First-principles data

Cr2PdAu6 (space group C2/m)
functional: r²SCAN
DOS(EF): 0.31 per eV per atom

SrCaSn₂As₂ (space group P4mm)
functional: r2SCAN+rVV10
DOS(EF): 0.26 per eV per atom

TaPt2 (space group Cmcm)
functional: r²SCAN
DOS(EF): 0.35 per eV per atom

Rh₆Zn₅Si (space group Immm)
functional: r²SCAN
DOS(EF): 0.34 per eV per atom